Relaxed structures from a DFT study of interstitial Ar at the 30° Shockley partial in Si (Fd-3m)

They can include metastable forms and reference structures, such as a clean host or a free molecule. Learned potentials proposed many of the starting structures, and made any amorphous part.

The defect in the perfect supercell (ArSi576, charge +1), relaxed in r2SCAN:
577
Lattice="20.0042 -18.8602 0 20.0042 18.8602 0 0 0 15.3993" pbc="T T T"
Si 19.997 -16.504 0.001
Si 22.218 -15.721 0.003
Si 15.554 -13.358 -0.001
Si 22.194 -13.361 0.012
Si 17.774 -12.574 0
Si 24.405 -12.574 0.022
Si 11.113 -10.215 -0.001
Si 17.777 -10.217 -0.001
Si 24.425 -10.213 0.007
Si 13.335 -9.432 0
Si 19.998 -9.431 0.001
Si 26.636 -9.404 0.019
Si 13.337 -7.074 -0.001
Si 20.003 -7.072 -0.001
Si 26.662 -7.049 0.008
Si 8.892 -6.288 0
Si 15.559 -6.291 0
Si 22.224 -6.285 0.001
Si 28.88 -6.244 0.021
Si 8.892 -3.931 0
Si 15.562 -3.934 -0.001
Si 22.226 -3.927 -0.001
Si 28.886 -3.895 0.012
Si 35.568 -3.918 0
Si 4.442 -3.151 0.001
Si 11.115 -3.148 0
Si 17.783 -3.146 0
Si 24.447 -3.138 0.001
Si 31.118 -3.132 0.002
Si 4.437 -0.795 0
Si 11.116 -0.79 -0.001
Si 17.785 -0.788 -0.001
Si 24.449 -0.78 -0.001
Si 31.117 -0.776 0.001
Si 37.784 -0.782 0
Si 6.659 -0.015 0.001
Si 13.343 -0.018 0.006
Si 20.006 -0.001 0
Si 26.67 0.008 0
Si 33.34 0.006 0.001
Si 6.652 2.339 0.003
Si 13.35 2.336 0.009
Si 20.008 2.358 0
Si 26.672 2.364 -0.001
Si 33.338 2.363 0
Si 8.879 3.101 0.019
Si 15.568 3.136 0.003
Si 22.229 3.145 0
Si 28.894 3.147 0
Si 35.56 3.145 0
Si 15.583 5.496 0.009
Si 22.233 5.503 -0.001
Si 28.895 5.504 -0.001
Si 17.799 6.286 0.006
Si 24.453 6.289 0
Si 31.116 6.288 0
Si 17.786 8.645 -0.001
Si 24.452 8.647 -0.001
Si 20.007 9.43 0
Si 26.674 9.431 0
Si 13.37 9.455 0.019
Si 13.348 11.81 0.003
Si 20.005 11.788 0
Si 26.674 11.788 0
Si 15.568 12.586 0.001
Si 22.227 12.571 0.001
Si 22.224 14.928 0
Si 17.785 15.721 0.001
Si 20.001 18.859 0.001
Si 8.848 5.441 0.067
Si 11.203 6.223 0.147
Si 11.155 8.705 0.066
Si 18.886 -15.718 1.927
Si 18.876 -13.36 1.929
Si 25.538 -13.363 1.934
Si 14.443 -12.573 1.925
Si 21.092 -12.574 1.935
Si 14.445 -10.216 1.924
Si 21.102 -10.215 1.929
Si 27.784 -10.216 1.919
Si 10.002 -9.43 1.924
Si 16.667 -9.433 1.925
Si 23.322 -9.429 1.933
Si 10.003 -7.073 1.924
Si 16.671 -7.076 1.923
Si 23.334 -7.069 1.926
Si 30.002 -7.049 1.933
Si 12.225 -6.29 1.924
Si 18.892 -6.288 1.925
Si 25.553 -6.272 1.933
Si 32.23 -6.277 1.928
Si 5.557 -3.931 1.925
Si 12.227 -3.933 1.924
Si 18.894 -3.931 1.924
Si 25.556 -3.915 1.929
Si 32.229 -3.92 1.926
Si 14.451 -3.155 1.926
Si 7.78 -3.148 1.926
Si 21.115 -3.143 1.925
Si 27.775 -3.121 1.935
Si 34.452 -3.139 1.926
Si 1.109 -0.786 1.925
Si 7.78 -0.791 1.926
Si 14.455 -0.799 1.928
Si 21.118 -0.785 1.924
Si 27.779 -0.767 1.929
Si 34.45 -0.781 1.925
Si 3.331 -0.004 1.926
Si 10.007 -0.017 1.932
Si 16.675 -0.006 1.926
Si 23.338 0.003 1.925
Si 30.004 0.007 1.926
Si 36.672 0.001 1.926
Si 10.009 2.337 1.937
Si 3.327 2.355 1.926
Si 16.679 2.353 1.927
Si 23.341 2.361 1.924
Si 30.005 2.364 1.925
Si 36.669 2.358 1.925
Si 5.549 3.138 1.928
Si 12.241 3.102 1.945
Si 18.9 3.141 1.926
Si 25.561 3.148 1.924
Si 32.227 3.147 1.925
Si 18.909 5.5 1.928
Si 25.564 5.505 1.923
Si 32.226 5.504 1.924
Si 14.491 6.285 1.946
Si 21.127 6.288 1.927
Si 27.785 6.289 1.924
Si 14.469 8.646 1.937
Si 21.121 8.646 1.924
Si 27.785 8.646 1.924
Si 16.687 9.431 1.932
Si 23.341 9.431 1.925
Si 16.675 11.791 1.926
Si 23.34 11.789 1.925
Si 18.896 12.575 1.926
Si 25.562 12.572 1.926
Si 18.894 14.933 1.925
Si 21.116 15.716 1.926
Si 30.005 -9.404 1.956
Si 12.298 5.45 2.027
Si 7.754 6.278 1.957
Si 11.112 -10.215 3.849
Si 24.446 -10.214 3.85
Si 13.334 -9.432 3.849
Si 26.671 -9.43 3.846
Si 13.337 -7.076 3.848
Si 26.669 -7.068 3.85
Si 15.56 -6.295 3.849
Si 15.564 -3.939 3.848
Si 22.225 -3.926 3.85
Si 35.563 -3.927 3.85
Si 17.783 -3.148 3.849
Si 4.445 -0.786 3.85
Si 17.787 -0.79 3.849
Si 37.783 -0.785 3.85
Si 20.008 -0.002 3.849
Si 20.011 2.356 3.849
Si 33.337 2.36 3.85
Si 22.231 3.145 3.849
Si 22.239 5.503 3.849
Si 28.895 5.505 3.849
Si 24.457 6.29 3.849
Si 31.115 6.288 3.849
Si 24.454 8.647 3.848
Si 26.675 9.431 3.85
Si 26.674 11.788 3.85
Si 22.229 14.932 3.85
Si 19.999 -16.503 3.85
Si 22.22 -15.718 3.851
Si 15.549 -13.359 3.851
Si 22.212 -13.36 3.853
Si 17.768 -12.575 3.853
Si 24.432 -12.574 3.856
Si 17.774 -10.217 3.851
Si 19.995 -9.43 3.853
Si 20.001 -7.072 3.85
Si 8.892 -6.29 3.85
Si 22.223 -6.285 3.851
Si 28.888 -6.271 3.856
Si 8.893 -3.933 3.85
Si 28.89 -3.914 3.853
Si 11.117 -3.155 3.852
Si 4.446 -3.144 3.851
Si 24.445 -3.136 3.853
Si 31.115 -3.137 3.851
Si 11.12 -0.799 3.854
Si 24.448 -0.778 3.851
Si 31.115 -0.779 3.85
Si 6.668 -0.003 3.851
Si 13.346 -0.024 3.858
Si 26.667 0.013 3.853
Si 33.338 0.003 3.85
Si 13.352 2.329 3.863
Si 6.667 2.355 3.85
Si 26.671 2.368 3.851
Si 8.892 3.136 3.853
Si 15.569 3.136 3.853
Si 28.893 3.148 3.85
Si 35.558 3.144 3.85
Si 8.891 5.496 3.861
Si 15.592 5.497 3.864
Si 11.115 6.285 3.873
Si 17.808 6.286 3.858
Si 11.119 8.647 3.86
Si 17.797 8.645 3.854
Si 13.342 9.432 3.853
Si 20.015 9.432 3.853
Si 13.338 11.791 3.85
Si 20.009 11.79 3.85
Si 15.56 12.575 3.85
Si 22.23 12.575 3.851
Si 17.781 15.717 3.85
Si 20.001 18.859 3.851
Si 18.887 -15.718 5.775
Si 18.881 -13.36 5.774
Si 25.556 -13.359 5.774
Si 14.438 -12.574 5.775
Si 21.1 -12.574 5.775
Si 14.442 -10.216 5.774
Si 21.111 -10.215 5.774
Si 27.782 -10.214 5.774
Si 10.002 -9.431 5.775
Si 16.663 -9.433 5.775
Si 23.334 -9.429 5.775
Si 10.003 -7.074 5.774
Si 16.669 -7.076 5.774
Si 23.335 -7.07 5.774
Si 30.004 -7.066 5.774
Si 12.226 -6.295 5.775
Si 18.89 -6.288 5.775
Si 25.557 -6.284 5.775
Si 32.228 -6.284 5.775
Si 5.559 -3.929 5.774
Si 12.229 -3.939 5.774
Si 18.893 -3.93 5.774
Si 25.558 -3.924 5.774
Si 32.227 -3.925 5.774
Si 14.454 -3.162 5.775
Si 7.781 -3.146 5.775
Si 21.114 -3.143 5.775
Si 27.777 -3.13 5.774
Si 34.45 -3.142 5.775
Si 1.11 -0.785 5.774
Si 7.781 -0.788 5.774
Si 14.461 -0.809 5.774
Si 21.117 -0.785 5.774
Si 27.78 -0.773 5.774
Si 34.449 -0.783 5.774
Si 3.333 -0.001 5.775
Si 10.006 -0.009 5.775
Si 16.678 -0.008 5.775
Si 23.337 0.006 5.775
Si 30.003 0.006 5.775
Si 36.671 0 5.775
Si 10.006 2.35 5.774
Si 3.331 2.357 5.774
Si 16.682 2.35 5.774
Si 23.34 2.363 5.774
Si 30.004 2.363 5.774
Si 36.669 2.358 5.774
Si 5.554 3.142 5.775
Si 12.23 3.133 5.775
Si 18.903 3.14 5.775
Si 32.225 3.146 5.775
Si 25.56 3.152 5.775
Si 12.234 5.495 5.774
Si 18.92 5.498 5.775
Si 25.565 5.508 5.774
Si 32.223 5.503 5.774
Si 7.777 6.286 5.775
Si 14.459 6.286 5.775
Si 21.135 6.288 5.775
Si 27.786 6.289 5.775
Si 14.456 8.645 5.774
Si 21.128 8.646 5.774
Si 27.785 8.646 5.774
Si 10.001 9.432 5.775
Si 16.679 9.431 5.775
Si 23.347 9.432 5.775
Si 16.673 11.789 5.774
Si 23.342 11.79 5.774
Si 18.895 12.574 5.775
Si 25.564 12.573 5.775
Si 18.893 14.933 5.774
Si 21.116 15.717 5.775
Si 19.999 -16.503 7.698
Si 22.22 -15.718 7.698
Si 15.549 -13.359 7.697
Si 22.212 -13.36 7.695
Si 17.768 -12.575 7.697
Si 24.432 -12.574 7.693
Si 11.112 -10.215 7.7
Si 17.774 -10.217 7.697
Si 24.446 -10.214 7.699
Si 13.334 -9.432 7.701
Si 19.995 -9.43 7.696
Si 26.671 -9.43 7.704
Si 13.337 -7.076 7.7
Si 20.001 -7.072 7.698
Si 26.669 -7.068 7.699
Si 8.892 -6.29 7.7
Si 15.56 -6.295 7.701
Si 22.223 -6.285 7.698
Si 28.888 -6.27 7.693
Si 8.893 -3.932 7.699
Si 15.564 -3.939 7.701
Si 22.225 -3.926 7.698
Si 28.89 -3.914 7.695
Si 35.563 -3.927 7.699
Si 11.117 -3.155 7.698
Si 4.446 -3.144 7.7
Si 17.783 -3.148 7.7
Si 24.445 -3.135 7.696
Si 31.115 -3.137 7.698
Si 4.445 -0.786 7.699
Si 11.12 -0.799 7.695
Si 17.787 -0.79 7.7
Si 24.448 -0.778 7.697
Si 31.115 -0.779 7.698
Si 37.783 -0.785 7.699
Si 6.668 -0.003 7.699
Si 13.346 -0.024 7.692
Si 20.008 -0.002 7.7
Si 26.668 0.013 7.697
Si 33.338 0.003 7.699
Si 13.352 2.329 7.685
Si 6.667 2.355 7.698
Si 20.011 2.356 7.7
Si 26.671 2.368 7.698
Si 33.337 2.361 7.699
Si 8.892 3.136 7.696
Si 15.569 3.136 7.696
Si 22.231 3.145 7.701
Si 28.893 3.148 7.7
Si 35.558 3.144 7.699
Si 8.892 5.496 7.688
Si 15.592 5.497 7.685
Si 22.239 5.503 7.701
Si 28.895 5.505 7.7
Si 11.116 6.285 7.676
Si 17.807 6.286 7.692
Si 24.457 6.29 7.701
Si 31.115 6.288 7.7
Si 11.119 8.646 7.688
Si 17.797 8.645 7.695
Si 24.454 8.647 7.701
Si 13.342 9.432 7.696
Si 20.015 9.432 7.698
Si 26.675 9.431 7.701
Si 13.338 11.791 7.698
Si 20.009 11.79 7.699
Si 26.674 11.788 7.699
Si 15.56 12.575 7.699
Si 22.23 12.575 7.7
Si 22.229 14.932 7.699
Si 17.781 15.717 7.699
Si 20.001 18.859 7.699
Si 12.298 5.45 9.521
Si 18.886 -15.718 9.623
Si 18.876 -13.36 9.619
Si 25.538 -13.363 9.614
Si 14.443 -12.573 9.625
Si 21.092 -12.574 9.614
Si 14.445 -10.216 9.624
Si 21.102 -10.215 9.619
Si 27.784 -10.216 9.629
Si 10.002 -9.43 9.626
Si 16.667 -9.433 9.625
Si 23.322 -9.429 9.617
Si 30.006 -9.404 9.593
Si 10.003 -7.073 9.625
Si 16.671 -7.076 9.625
Si 23.334 -7.069 9.622
Si 30.002 -7.049 9.614
Si 12.226 -6.29 9.626
Si 18.892 -6.288 9.625
Si 25.553 -6.271 9.617
Si 32.23 -6.278 9.621
Si 5.557 -3.931 9.624
Si 12.227 -3.933 9.625
Si 18.894 -3.93 9.625
Si 25.556 -3.915 9.619
Si 32.229 -3.92 9.622
Si 14.451 -3.154 9.624
Si 7.78 -3.148 9.624
Si 21.115 -3.143 9.625
Si 27.775 -3.121 9.614
Si 34.452 -3.139 9.623
Si 1.109 -0.786 9.623
Si 7.78 -0.791 9.623
Si 14.455 -0.799 9.621
Si 21.118 -0.785 9.625
Si 27.779 -0.768 9.619
Si 34.45 -0.781 9.623
Si 3.331 -0.004 9.623
Si 10.007 -0.017 9.618
Si 16.675 -0.006 9.624
Si 23.338 0.003 9.625
Si 30.004 0.007 9.623
Si 36.672 0.001 9.623
Si 10.009 2.337 9.611
Si 3.327 2.355 9.622
Si 16.679 2.353 9.622
Si 23.341 2.361 9.625
Si 30.005 2.364 9.624
Si 36.669 2.359 9.623
Si 5.549 3.138 9.622
Si 12.242 3.102 9.604
Si 18.9 3.142 9.624
Si 25.561 3.148 9.625
Si 32.227 3.147 9.624
Si 18.909 5.5 9.62
Si 25.564 5.505 9.626
Si 32.226 5.504 9.624
Si 7.755 6.278 9.593
Si 14.491 6.285 9.604
Si 21.127 6.288 9.623
Si 27.785 6.289 9.626
Si 14.469 8.646 9.611
Si 21.121 8.646 9.625
Si 27.785 8.646 9.625
Si 16.687 9.431 9.618
Si 23.342 9.431 9.625
Si 16.674 11.791 9.623
Si 23.34 11.789 9.624
Si 18.896 12.575 9.624
Si 25.562 12.572 9.625
Si 18.894 14.933 9.623
Si 21.116 15.716 9.624
Si 11.203 6.223 11.402
Si 19.997 -16.504 11.547
Si 22.218 -15.721 11.547
Si 15.554 -13.358 11.549
Si 22.194 -13.361 11.536
Si 17.774 -12.574 11.549
Si 24.406 -12.574 11.528
Si 11.113 -10.215 11.549
Si 17.777 -10.217 11.549
Si 24.425 -10.213 11.541
Si 13.335 -9.432 11.55
Si 19.998 -9.431 11.548
Si 26.635 -9.404 11.531
Si 13.337 -7.074 11.549
Si 20.003 -7.072 11.549
Si 26.662 -7.049 11.54
Si 22.224 -6.285 11.549
Si 28.88 -6.245 11.528
Si 8.892 -3.931 11.549
Si 15.562 -3.934 11.55
Si 22.227 -3.927 11.549
Si 28.886 -3.896 11.536
Si 35.568 -3.917 11.548
Si 4.442 -3.151 11.549
Si 17.783 -3.146 11.55
Si 24.447 -3.137 11.548
Si 31.117 -3.132 11.547
Si 4.437 -0.795 11.548
Si 11.116 -0.79 11.549
Si 17.785 -0.788 11.549
Si 24.449 -0.78 11.549
Si 31.117 -0.776 11.547
Si 37.784 -0.782 11.548
Si 6.659 -0.015 11.549
Si 13.343 -0.017 11.544
Si 20.006 -0.001 11.55
Si 26.67 0.008 11.549
Si 33.34 0.006 11.549
Si 6.652 2.339 11.546
Si 13.35 2.337 11.54
Si 20.008 2.358 11.549
Si 26.672 2.365 11.549
Si 33.338 2.363 11.548
Si 8.88 3.101 11.531
Si 15.568 3.137 11.547
Si 22.229 3.145 11.55
Si 28.894 3.147 11.55
Si 35.56 3.145 11.549
Si 8.849 5.441 11.481
Si 15.584 5.496 11.539
Si 22.233 5.503 11.55
Si 28.895 5.504 11.55
Si 17.8 6.286 11.544
Si 17.786 8.645 11.549
Si 24.452 8.647 11.55
Si 11.156 8.705 11.481
Si 13.37 9.455 11.531
Si 13.347 11.81 11.546
Si 20.005 11.788 11.549
Si 26.674 11.788 11.549
Si 15.568 12.586 11.549
Si 22.227 12.571 11.549
Si 22.224 14.928 11.549
Si 17.785 15.721 11.549
Si 20.001 18.859 11.548
Si 8.892 -6.288 11.55
Si 15.559 -6.291 11.55
Si 11.115 -3.148 11.55
Si 24.453 6.289 11.55
Si 31.116 6.288 11.55
Si 20.008 9.43 11.55
Si 26.674 9.431 11.55
Si 18.89 -15.715 13.474
Si 18.885 -13.358 13.474
Si 25.422 -13.408 13.474
Si 14.444 -12.574 13.474
Si 21.104 -12.573 13.474
Si 14.446 -10.216 13.474
Si 21.107 -10.215 13.474
Si 27.698 -10.154 13.474
Si 10.002 -9.43 13.475
Si 16.667 -9.432 13.474
Si 23.327 -9.428 13.474
Si 30.006 -9.236 13.474
Si 10.003 -7.073 13.474
Si 16.671 -7.075 13.474
Si 23.335 -7.069 13.474
Si 30.006 -6.924 13.474
Si 12.226 -6.29 13.475
Si 18.892 -6.288 13.474
Si 25.555 -6.277 13.474
Si 32.254 -6.245 13.475
Si 5.557 -3.93 13.474
Si 12.227 -3.932 13.474
Si 18.894 -3.93 13.474
Si 25.558 -3.92 13.473
Si 32.243 -3.896 13.474
Si 14.45 -3.15 13.475
Si 7.78 -3.146 13.475
Si 21.115 -3.143 13.474
Si 27.779 -3.131 13.474
Si 34.464 -3.123 13.474
Si 1.1 -0.796 13.474
Si 7.779 -0.788 13.474
Si 14.453 -0.793 13.474
Si 21.117 -0.785 13.474
Si 27.781 -0.775 13.474
Si 34.456 -0.77 13.474
Si 3.32 -0.019 13.475
Si 10.003 -0.001 13.475
Si 16.673 -0.004 13.475
Si 23.338 0.003 13.474
Si 30.005 0.005 13.474
Si 36.678 0.008 13.474
Si 3.31 2.334 13.474
Si 10.004 2.359 13.474
Si 16.676 2.354 13.474
Si 23.34 2.361 13.474
Si 30.005 2.363 13.474
Si 36.673 2.364 13.474
Si 5.527 3.105 13.475
Si 12.249 3.102 13.475
Si 18.897 3.142 13.475
Si 25.561 3.148 13.475
Si 32.227 3.146 13.474
Si 12.307 5.443 13.473
Si 18.902 5.501 13.474
Si 25.563 5.505 13.474
Si 32.227 5.503 13.474
Si 7.597 6.222 13.475
Si 14.493 6.276 13.474
Si 21.122 6.287 13.475
Si 27.785 6.289 13.475
Ar 9.995 7.077 13.474
Si 14.445 8.643 13.474
Si 21.119 8.646 13.474
Si 27.785 8.646 13.474
Si 16.668 9.428 13.475
Si 23.341 9.431 13.475
Si 16.671 11.788 13.474
Si 23.34 11.789 13.474
Si 18.893 12.571 13.475
Si 25.562 12.572 13.475
Si 18.89 14.929 13.474
Si 21.111 15.709 13.475
